Calculated properties

We ran r²SCAN+U on a CaTi₃O₇(100) slab (Pnma) and found that its surface energy σ is 0.55 J/m^2.
When a Bi₁₄O₁₆(SO₂)(SO₄)₄(001) slab (C2) is calculated with r²SCAN+rVV10 (remark: may be polar), the surface energy σ is 0.79 J/m^2.
We ran r²SCAN on the (01-12) surface of Bi2MgTiO6 (R3) and found that its surface energy σ is 0.72 J/m^2.
When a Sm₂FeGe₄(001) slab (Amm2) is calculated with r²SCAN, the surface energy σ is 1.16 J/m^2.
We ran r²SCAN+rVV10 on an AgCd₂AlS₄(102) slab (I4̄2m) and found that its surface energy σ is 0.66 J/m^2.
When a Sc₄Ir₃(31̄2̄1) slab (R3̄) is calculated with r²SCAN, the surface energy σ is 1.54 J/m^2.
When the (110) surface of Mn2Ga3 (P4/m) is calculated with r²SCAN, the surface energy σ is 1.16 J/m^2.
We ran r²SCAN on a W₇Mo(101̄4) slab (R3̄m) and found that its surface energy σ is 3.65 J/m^2.
When a Ca₃TeO₆(011̄2) slab (R3̄) is calculated with r²SCAN, the surface energy σ is 1.17 J/m^2.
When a Na₂Ti₄O₉(100) slab (C2/m) is calculated with r²SCAN+U, the surface energy σ is 0.32 J/m^2.
When a SrLu₂O₄(100) slab (Pnma) is calculated with r²SCAN, the surface energy σ is 1.22 J/m^2.
We ran r²SCAN on a Hf₃SnO₈(111) slab (P2) and found that its surface energy σ is 1.46 J/m^2.
We ran r²SCAN on a TiCu₂P(118) slab (I4₁/amd) and found that its surface energy σ is 1.46 J/m^2.
We ran r²SCAN+rVV10 on a SnI₂Br₂(203̄) slab (C2/c) and found that its surface energy σ is 0.12 J/m^2.
When a Li₂AgF₆(100) slab (P4₂/mnm) is calculated with r²SCAN, the surface energy σ is 0.51 J/m^2.
When a PbSb2O6-type CaSb₂O₆(0001) slab is calculated with r²SCAN (remark: may be polar), the surface energy σ is 2.23 J/m^2.